At the ωB97M-V//ωB97X-D3(BJ) level, dissociative electron attachment to gas-phase HfF3(NH3) giving HfF2(NH3)⁻ (a weakly bound complex of fragments) + F (remark: not checked against measurements) shows a thermochemical threshold at 0 K of 6.45 eV. According to CCSD(T)//ωB97X-D3(BJ), the gas-phase ion-pair formation e⁻ + InMe(OH) → InMe⁺ + OH⁻ + e⁻ (remark: not checked against measurements) has a thermochemical threshold at 0 K of 8.07 eV. At the PBE0-D3(BJ)//ωB97X-D3(BJ) level, the gas-phase dissociative ionization e⁻ + OsH2 → OsH + H⁺ + 2 e⁻ (remark: not checked against measurements) shows a thermochemical threshold at 0 K of 16.49 eV. At the r2SCAN-D4//ωB97X-D3(BJ) level, the gas-phase dissociative electron attachment e⁻ + PMe2(OtBu) → PMe2 + OtBu⁻ (remark: not checked against measurements) shows a thermochemical threshold at 0 K of 1.66 eV. At the PBE0-D3(BJ)//ωB97X-D3(BJ) level, the gas-phase dissociative ionization e⁻ + Hf(EtCp)(NMe2)2 → Hf(EtCp)(NMe2)⁺ (rearranged) + NMe2 + 2 e⁻ (remark: not checked against measurements) shows a thermochemical threshold at 0 K of 8.92 eV. At the CCSD(T)//ωB97X-D3(BJ) level, the gas-phase dissociative ionization e⁻ + V(O)H → VO + H⁺ + 2 e⁻ (remark: not checked against measurements; some of this molecule's thresholds have a large triples correction) shows a thermochemical threshold at 0 K of 16.11 eV. According to PBE0-D3(BJ)//ωB97X-D3(BJ), the gas-phase dissociative ionization e⁻ + GeCpMe3 → GeCpMe2 + CH3⁺ + 2 e⁻ (remark: not checked against measurements) has a thermochemical threshold at 0 K of 13.29 eV. According to PBE0-D3(BJ)//ωB97X-D3(BJ), the gas-phase ion-pair formation e⁻ + AsMe2(iPr) → AsMe2⁻ + iPr⁺ + e⁻ (remark: not checked against measurements) has a thermochemical threshold at 0 K of 9.23 eV. At the B2GP-PLYP-D3(BJ)//ωB97X-D3(BJ) level, the gas-phase dissociative ionization e⁻ + Ir(EtCp)(cod) → Ir(EtCp) + cod⁺ + 2 e⁻ (cod: 1,5-cyclooctadiene) (remark: not checked against measurements) shows a thermochemical threshold at 0 K of 14.19 eV. At the CCSD(T)//ωB97X-D3(BJ) level, the gas-phase dissociative ionization e⁻ + MoOCl(OEt) → MoOCl⁺ + OEt + 2 e⁻ (remark: not checked against measurements; some of this molecule's thresholds have a large triples correction; a structure keeps a stray imaginary mode) shows a thermochemical threshold at 0 K of 12.52 eV. According to r2SCAN-D4//ωB97X-D3(BJ), the gas-phase ion-pair formation e⁻ + TeCl2 → TeCl⁺ + Cl⁻ + e⁻ (remark: not checked against measurements) has a thermochemical threshold at 0 K of 7.77 eV. According to ωB97M-V//ωB97X-D3(BJ), the gas-phase dissociative electron attachment e⁻ + InMe(NH2)2 → In(NH2)2 + CH3⁻ (remark: not checked against measurements) has a thermochemical threshold at 0 K of 2.73 eV. According to r2SCAN-D4//ωB97X-D3(BJ), the gas-phase dissociative electron attachment e⁻ + Si2H5(NiPr2) → SiH3SiH2N(CH(CH3)2)CHCH3⁻ (rearranged) + CH3 (parent molecule: (diisopropylamino)disilane) (remark: not checked against measurements) has a thermochemical threshold at 0 K of 1.94 eV. At the B2GP-PLYP-D3(BJ)//ωB97X-D3(BJ) level, the formation of the ReH⁺/O⁻ ion pair in electron collisions with free Re(O)H molecules (remark: not checked against measurements; includes a large, rough spin-orbit shift; a ground state's spin is unsure) shows a thermochemical threshold at 0 K of 12.66 eV. According to PBE0-D3(BJ)//ωB97X-D3(BJ), the gas-phase dissociative electron attachment e⁻ + ZrEtCl → ZrEt⁻ + Cl (remark: not checked against measurements; a ground state's spin is unsure) has a thermochemical threshold at 0 K of 4.74 eV. According to PBE0-D3(BJ)//ωB97X-D3(BJ), the gas-phase EI fragmentation Si(SiH3) + e⁻ → [SiH3]⁺ + Si + 2e⁻ (remark: not checked against measurements) has a thermochemical threshold at 0 K of 10.74 eV. At the r2SCAN-D4//ωB97X-D3(BJ) level, the gas-phase ion-pair formation e⁻ + SeCl(OEt) → SeCl⁻ + OEt⁺ (rearranged) + e⁻ (remark: not checked against measurements) shows a thermochemical threshold at 0 K of 6.28 eV. At the PBE0-D3(BJ)//ωB97X-D3(BJ) level, the gas-phase dissociative electron attachment e⁻ + AlMe(Me-amd) → Al(Me-amd)⁻ + CH3 (Me-amd: N,N'-dimethylacetamidinato) (remark: not checked against measurements) shows a thermochemical threshold at 0 K of 2.36 eV. According to ωB97M-V//ωB97X-D3(BJ), the gas-phase dissociative electron attachment e⁻ + nPr → C2H4 + CH3⁻ (parent molecule: propyl radical) (remark: not checked against measurements) has a thermochemical threshold at 0 K of 0.96 eV. According to r2SCAN-D4//ωB97X-D3(BJ), the gas-phase electron–SiHCl2 collision process yielding the SiCl2⁺ fragment ion, a neutral H atom and 2 free electrons (remark: not checked against measurements) has a thermochemical threshold at 0 K of 11.54 eV. According to PBE0-D3(BJ)//ωB97X-D3(BJ), the gas-phase dissociative ionization e⁻ + SnMe3Br → SnMe3⁺ + Br + 2 e⁻ (remark: not checked against measurements) has a thermochemical threshold at 0 K of 9.99 eV. According to CCSD(T)//ωB97X-D3(BJ), dissociative electron capture by gaseous CoClBr2 to give CoBr2⁻ and atomic chlorine (remark: not checked against measurements; some of this molecule's thresholds have a large triples correction) has a thermochemical threshold at 0 K of -0.72 eV. At the r2SCAN-D4//ωB97X-D3(BJ) level, the formation of the WCl5⁺/Cl⁻ ion pair in electron collisions with free WCl6 molecules (remark: not checked against measurements) shows a thermochemical threshold at 0 K of 7.22 eV. At the CCSD(T)//ωB97X-D3(BJ) level, H⁺ fragment ion production via e⁻ + GeH3(NCO) → GeH2(NCO) + H⁺ + 2e⁻ in the gas phase (remark: not checked against measurements) shows a thermochemical threshold at 0 K of 17.18 eV.